Computed values

crystal; symmetry; functional; highest longitudinal-optic (LO) polar mode frequency [cm⁻¹]
beta-OsP4; -; DFT-r2SCAN; 527
AlPSe2S2; P222; r2SCAN and r2SCAN+rVV10; 591